DFT results

Crystal	Space group	System	Method	Result
ilmenite MgO3Ti	-	[0001] axis strained by -4.5%, remaining dimensions unchanged	DFT-r2SCAN	E_strained − E_unstrained 20.23 meV/atom; uniaxial tensile stress (negative in compression) -13.88 GPa
anatase HfO2	I41/amd	-1% uniaxial strain along [001]	DFT-r2SCAN	E_strained − E_unstrained 0.740 meV/atom; uniaxial tensile stress (negative in compression) -1.542 GPa
OZn	I4cm, no. 108	(110) in-plane biaxial strain of -4.5%	DFT-r2SCAN	E_strained − E_unstrained 40.74 meV/atom; mean in-plane stress (negative in compression) -10.86 GPa
CdLi2Se4Si	I-4, no. 82	under uniaxial strain of -0.8% in the [100] direction	DFT-r2SCAN	E_strained − E_unstrained 0.144 meV/atom; uniaxial tensile stress (negative in compression) -0.236 GPa
AgCuGa2STe3	Cm, no. 8	(001) in-plane biaxial strain of +3%	DFT (LDA)	E_strained − E_unstrained 8.541 meV/atom; mean in-plane stress (negative in compression) 1.783 GPa
Ge	P43212	+1.5% biaxial strain in the (001) plane	DFT (LDA)	E_strained − E_unstrained 4.356 meV/atom; mean in-plane stress (negative in compression) 2.344 GPa
PoSe4Te	P2/m, no. 10	shear strain of +5.4% between the [100] and [010] directions	PET-MAD-S 1.6+D3(BJ) (machine-learned potential)	E_strained − E_unstrained 5.760 meV/atom; stress in shear 1.210 GPa
zinc-blende BP	F-43m, no. 216	under uniaxial strain of -0.8% in the [001] direction	PET-MAD-S 1.6 (machine-learned potential)	E_strained − E_unstrained 0.672 meV/atom; uniaxial tensile stress (negative in compression) -2.331 GPa
AuInTi	F-43m, no. 216	(001) in-plane biaxial strain of +1%	DFT-r2SCAN	E_strained − E_unstrained 1.779 meV/atom; mean in-plane stress (negative in compression) 1.463 GPa
Al3As5BGa	R3m, no. 160	(0001) in-plane biaxial strain of -1.5%	DFT-PBEsol	E_strained − E_unstrained 4.914 meV/atom; mean in-plane stress (negative in compression) -2.554 GPa
Cd2Hg2S5Zn	R3m, no. 160	(0001) in-plane biaxial strain of +0.75%	DFT-PBEsol	E_strained − E_unstrained 0.816 meV/atom; mean in-plane stress (negative in compression) 0.731 GPa
As2BaCdSr	Cmc21, no. 36	(001) plane strained biaxially by -3%, remaining dimensions unchanged	PET-OMat-S (machine-learned potential)	E_strained − E_unstrained 19.33 meV/atom; mean in-plane stress (negative in compression) -3.554 GPa